First-principles data

Compound, Symmetry, Case, Method, Mean outward relaxation of the nearest neighbours around the defect [angstrom], Maximum atomic displacement in the host lattice [angstrom]
Ti2Co3Al3, P4mm, "V_Co⁰ (next to 2 Al, 6 Co and 4 Ti), 32-atom cell", r2SCAN meta-GGA, -0.086, 0.717
In9Sn2Bi, P4/mmm, "neutral Sn-on-In antisite (site 1 of 4), 24-atom cell", r2SCAN meta-GGA, 0.002, 0.019
Ga4B3As7, Cm, "V_Ga⁰ (site 3 of 4), 42-atom cell", r2SCAN meta-GGA, -0.256, 0.316
La2Ir4CuGa3, P-4m2, "La_Ga⁰ (4-fold site), 30-atom cell", r2SCAN meta-GGA, 0.191, 0.200
InGa5P6, Pm, "neutral Ga vacancy (site 2 of 5), 24-atom cell", r2SCAN meta-GGA, -0.027, 0.202
TaMo3S4Te4, Pm, "V_Te⁰ (site 2 of 4), 24-atom cell", r2SCAN+rVV10, 0.081, 0.458
Ba2Bi2Se5, P-3m1, "V_Se⁰ (next to 3 Bi), 36-atom cell", r2SCAN+D3(BJ), -0.117, 0.458
In7N6As, P1, "neutral In vacancy (site 1 of 7), 28-atom cell", r2SCAN meta-GGA, -0.296, 2.226
ZnN2H4Te, P21, "neutral H vacancy (site 4 of 4), 32-atom cell", HSE06 hybrid DFT, 0.332, 0.690
In7AlP7As, Pm, "As_P⁰ (site 2 of 7), 32-atom cell", r2SCAN meta-GGA, 0.052, 0.076
Y2Pd4GaSn3, P-4m2, "V_Sn⁰ (5-fold site), 30-atom cell", r2SCAN meta-GGA, -0.596, 1.416
Hf4NbC5, C2/m, "V_C⁰ (site 1 of 3), 30-atom cell", r2SCAN meta-GGA, 0.102, 0.102
In7AlP4As4, Pm, "Al_P⁰ (site 3 of 4), 32-atom cell", r2SCAN meta-GGA, 0.082, 0.135
Pb5SSe3Te, I4mm, "V_Pb⁰ (next to 5 Se and 1 Te), 30-atom cell", r2SCAN meta-GGA, 0.049, 0.190
WMo2Ru5, Fmm2, "W_Ru⁰ (site 1 of 3), 32-atom cell", r2SCAN meta-GGA, 0.027, 0.067
MnCu3Al4, P4/mmm, "V_Mn⁰, 32-atom cell", r2SCAN meta-GGA, -0.083, 0.113